Within LAK + Landauer transport, Ta solute at the Σ9 (221)[1-10] STGB in fcc Cu (sitting substitutionally on Cu positions, solute excess counted as 2.61 solute atoms per nm²) (remark: the same calculation in r2SCAN missed its lab check on pure metals' clean boundaries; may not be converged) is found to have an excess specific resistance relative to the clean boundary of 0.546 fΩ m², an areal resistance of 0.800 fΩ m², an average reflection probability R of 47.7 % and a Landauer conductance per unit area of 0.5958 ×10¹⁵ S/m².